Calculated properties

According to r²SCAN, ScNi2Si2 (I4/mmm) has a crystallographic density Dx of 5.29 g/cm^3, a decomposition energy (negative if stable) of -36 meV/atom, an E_coh of 5.34 eV per atom and a D(EF) of 0.68 per eV per atom.
According to r²SCAN, Fe2CuAl5 (Pnnm) has a crystallographic density Dx of 4.27 g/cm^3, a decomposition energy (negative if stable) of 150 meV/atom, an E_coh of 4.00 eV per atom and a D(EF) of 0.16 per eV per atom.
At the GGA-PBE level, ThRhAs (Pnma) shows a crystallographic density Dx of 10.80 g/cm^3, a decomposition energy (negative if stable) of -116 meV/atom, an E_coh of 6.17 eV per atom and a D(EF) of 0.21 per eV per atom.
According to r2SCAN+rVV10, SrThZn4Si4 (P4/mmm) has a crystallographic density Dx of 6.27 g/cm^3, a decomposition energy (negative if stable) of 55 meV/atom, an E_coh of 3.78 eV per atom and a D(EF) of 0.35 per eV per atom.
According to r2SCAN+rVV10, LaHSe (P63/mmc) has a crystallographic density Dx of 6.19 g/cm^3, a decomposition energy (negative if stable) of -109 meV/atom and an E_coh of 4.87 eV per atom.
At the r²SCAN level, CsOsF6 (R-3) shows a crystallographic density Dx of 5.09 g/cm^3, a decomposition energy (negative if stable) of -173 meV/atom and an E_coh of 4.19 eV per atom.
According to GGA-PBE, KNaBe2N2 (Aea2) has a crystallographic density Dx of 2.19 g/cm^3, a decomposition energy (negative if stable) of 70 meV/atom and an E_coh of 3.87 eV per atom.
At the r2SCAN+U level, K2Ti2O5 (Fddd) shows a crystallographic density Dx of 2.86 g/cm^3.
At the r²SCAN level, LiAuIn2Te4 (I-4) shows a crystallographic density Dx of 5.89 g/cm^3, a decomposition energy (negative if stable) of 25 meV/atom and an E_coh of 2.89 eV per atom.
At the r²SCAN level, RaSrHf2O6 (Imm2) shows a crystallographic density Dx of 8.82 g/cm^3, a decomposition energy (negative if stable) of 25 meV/atom and an E_coh of 6.89 eV per atom.
According to r2SCAN+rVV10, Cs6AuSbTe (P212121) has a crystallographic density Dx of 4.73 g/cm^3, a decomposition energy (negative if stable) of 35 meV/atom and an E_coh of 2.25 eV per atom.
According to r²SCAN, Ag2Co2SnSe5 (C2) has a crystallographic density Dx of 5.69 g/cm^3, a decomposition energy (negative if stable) of 10 meV/atom and an E_coh of 3.41 eV per atom.
According to r²SCAN, Pb2SnF6 (Cm) has a crystallographic density Dx of 6.82 g/cm^3 and an E_coh of 4.04 eV per atom.
At the r²SCAN level, CdS2O7 (P21/c) shows a crystallographic density Dx of 3.41 g/cm^3, a decomposition energy (negative if stable) of -48 meV/atom and an E_coh of 4.10 eV per atom.
According to r²SCAN, YbLuGa4 (Imm2) has a crystallographic density Dx of 8.92 g/cm^3, a decomposition energy (negative if stable) of 39 meV/atom, an E_coh of 3.56 eV per atom and a D(EF) of 0.65 per eV per atom.
According to r2SCAN+rVV10, γ-lithium metaborate has a crystallographic density Dx of 2.92 g/cm^3, a decomposition energy (negative if stable) of -42 meV/atom and an E_coh of 6.01 eV per atom. Measurements on LiBO2 (P21/c) find a density of 2.223 g/cm³ (298 K).